Computed values

interstitial C atom in the vicinity of the a-SiO2/a-InGaZnO4 interface (depth 1.4 Å in amorphous InGaZnO4 measured from interface 2, bonds to 1 Ga and 2 O in the +2 charge state and to 2 O and 1 Zn in the 0 state) was studied in HSE (remark: one site in one model; one charge is only metastable; the glass itself may hold the carrier; includes a wider rearrangement of the stack; not converged with the cell's size; this method missed its lab check; includes rebonding), where its vertical level above valence band of amorphous InGaZnO4 (charge +1 to +2) equals 0.62 eV, its relaxation energy after the vertical transition (charge +1 to +2) equals 2.49 eV and its mass-weighted displacement ΔQ between the charge states (+2/+1) equals 11.9 amu^½ Å. Cu interstitial at the Zn-core 30° Shockley partial dislocation in ZnSe in F-43m, #216 (Burgers vector 1/6⟨112⟩, line along ⟨110⟩, glide plane (111), core structure: glide set, unreconstructed, one defect per 16.0 Å of line) was studied in HSE06 on r2SCAN geometries (remark: not checked against measurements; includes the potential of a charged line, which depends on the cell), where its transition level above the bulk valence band (+1/-1, at the core) equals 1.57 eV. Within rev-vdW-DF2//r2SCAN+rVV10, the reaction CuCl(CO)* + CO(g) → CuCl(CO)2* at a top Cu atom (originally bonded to 1 O) on bare Cu2O(111) (1.24 nm² cell) (remark: not checked against measurements; a state may be metastable; its electronic state is in doubt) is found to have a reaction energy of the ligand's uptake of -0.77 eV. Within PBEsol ΔSCF on r2SCAN+rVV10 geometries, a surface Si atom (bonded to 4 N; 0.2 Å below the adsorbate-free surface's top heavy atom) beside reacted SF6 (split into F2S (on N) and 4 × F (on Si)) on bare β-Si3N4(0001) (coverage 0.67 per nm²) (remark: its lab check passed, but had no case like this; the surface is metastable, as it has a lower form; other products may be lower) is found to have a core-level Si 2p3/2 binding energy (from the vacuum level of the adsorbate-free surface, calibrated to one measured line) of 106.94 eV and a core-level Si 2p3/2 binding-energy shift (relative to the substrate's own line) of 0.22 eV. Within rev-vdW-DF2, SiHI2 adsorbed on Co/Si-terminated CoSi(100) precovered with 8.5 Cl per nm² (1.17 nm² cell) (remark: the surface itself rearranges; the layer rearranges into a higher form than its reference, and a lower one may exist) is found to have a shortest bond from adsorbate Si to surface Co of 2.37 Å, a longest I-Si bond length within the adsorbate of 2.52 Å and a Si-H bond length within the adsorbate of 1.47 Å. An H atom (neighbours Ga at 1.53 Å (which has 3 O), Zn at 2.08 Å (3 O); nearest O at 2.12 and 2.71 Å) at an O vacancy with one H 3.9 Å away (charge 0; as H on metal; the missing O was bonded to 1 In, 2 Ga and 1 Zn; the metals nearest to the vacant site are In at 2.0 Å, Zn at 2.3 Å, Zn at 2.4 Å, In at 2.6 Å and Zn at 3.5 Å) in amorphous InGaZnO4 of low density (5.24 g/cm³) was studied in LAK on r2SCAN geometries (remark: a learned potential made the glass; it may ionize in a larger cell; this form is never the stable one in HSE06), where its net s spin on the atom (in its PAW sphere) equals 0.003 electrons. The O-Hf pair (O_i–Hf_In) in cubic In2O3 (charge 0, spin 1/2, on the In site with 6 O at a mean 2.19 Å, about C1 symmetry, nucleus: In with 6 O at 2.09 to 2.22 Å, 3.8 Å from the atom with the most spin) was studied in HSE (remark: this charge is never the stable one; the isotropic part lacks core polarization), where its isotropic ¹¹⁵In hyperfine coupling a equals -41.6 MHz and its axial ¹¹⁵In hyperfine coupling b (A∥ = a + 2b) equals 2.95 MHz. Within rev-vdW-DF2, MoHCp(CO)3 adsorbed on Mo(110) precovered with 1.7 (Cp) per nm² (supercell area of 1.75 nm²) (remark: an adsorbed state may be short-lived; it may split as it lands) is found to have a shortest bond from adsorbate Mo to surface Mo of 2.84 Å, a shortest bond from adsorbate C to surface Mo of 2.05 Å, a shortest bond from adsorbate O to surface Mo of 2.14 Å, a shortest bond from adsorbate H to surface Mo of 1.87 Å, a longest Mo-C bond length within the adsorbate of 2.36 Å and a longest C-C bond length within the adsorbate of 1.43 Å. The reaction Sn* + 4 F* + 4 Zn(C2H5)2(g) → Sn vacancy + Sn(C2H5)4(g) + 4 ZnF(C2H5)(g) at a top Sn atom (originally bonded to 5 O and 1 F) on fluorinated rutile SnO2(110), with 9.3 F per nm² (1.29 nm² cell) was studied in rev-vdW-DF2//r2SCAN+rVV10 (remark: r2SCAN+rVV10 missed its lab check on which materials etch; sensitive to the slab's thickness), where its overall reaction energy per atom removed equals 2.76 eV. Within PBEsol + Landauer transport, Co solute at the Σ9 (114)[1-10] STGB in fcc Ir (replacing Ir, 0.8 solute atoms per nm²) (remark: the same calculation in r2SCAN missed its lab check on pure metals' clean boundaries; a lower structure may exist; what a magnetic solute adds depends strongly on the functional; the functionals differ on the solute's moment; may not be converged) is found to have a specific resistance of one spin channel alone (spin up) of 1.09 fΩ m² and a specific resistance of one spin channel alone (spin down) of 1.09 fΩ m². Within HSE06 on r2SCAN geometries, a Ga atom (bonded to 5 O; 3.86 Å from the defect) at interstitial H (charge -1; as H on metal; nearest metals Ga at 1.6 Å, Ga at 2.3 Å, Ga at 2.6 Å, Ga at 3.0 Å and Ga at 3.2 Å) in amorphous gallium-zinc oxide (5:1 Ga:Zn) (remark: such values missed their lab check; a learned potential made the glass; usually not the lowest form at this charge; the sign means little, as η is near 1) is found to have a quadrupole coupling C_Q of ⁷¹Ga of -8.2 MHz. Within r2SCAN ΔSCF on r2SCAN+rVV10 geometries, a surface O atom (bonded to 2 Zn, and to W of the adsorbate; 0.3 Å above the adsorbate-free surface's top heavy atom) beside the adsorbed product of the step WF6 → WF5* + F* on bare wurtzite ZnO(10-10) (coverage 0.75 per nm²) (remark: its lab check passed, but had no case like this; the product may have lower forms) is found to have an initial-state part of the O 1s shift (relative to the substrate's own line) of 1.43 eV. Within optB88-vdW//rev-vdW-DF2, the reaction Al(CH3)2Cl* → Al(CH3)Cl* + CH3* on Al-terminated Al3Ti(110) precovered with 3.6 CH3CH(CH3)O per nm² (1.4 nm² cell) (remark: the same calculation in rev-vdW-DF2 missed its lab check on clean surfaces' barriers; the layer rearranges into a higher form than its reference, and a lower one may exist; an adsorbed state may be short-lived; no saddle, and the path may rise further) is found to have an energy of the proposed path's top above the adsorbed reactant of 0.52 eV. Within r²SCAN, polar orthorhombic (Pca21) ZrO2 with Mg on 6.25% of the cation sites and W on 6.25% of the cation sites (stress-free, one quasi-random Zr28Mg2W2O64 cell) is found to have a mean static permittivity (at fixed strain) of 27.4, a static permittivity along the long axis a (at fixed strain) of 22.0, a static permittivity along b (at fixed strain) of 29.4 and a static permittivity along the polar axis c (at fixed strain) of 30.7. Within RPBE, an O vacancy near the interface of SiO2 on Si0.75Ge0.25(001) strained to Si (2.0 Å into the amorphous SiO2 from interface 1, total charge 0, reaction: Si-Si + HCl → Si-Cl + H-Si) (remark: one path at one site in one model; may include a change elsewhere in the stack; not checked against measurements) is found to have an energy of the initial state relative to the neutral site alone and HCl in the gas of 1.45 eV, an energy of the transition state relative to the neutral site alone and HCl in the gas of 2.46 eV and an energy of the final state relative to the neutral site alone and HCl in the gas of 0.58 eV. The reaction In(CH3)2* → InCH3* + CH3(g) (desorption of a radical) at a surface As atom on GaAs (110) surface, otherwise clean (1.35 nm² supercell) was studied in RPBE//r2SCAN+rVV10 (remark: not checked against measurements), where its desorption energy equals 1.54 eV.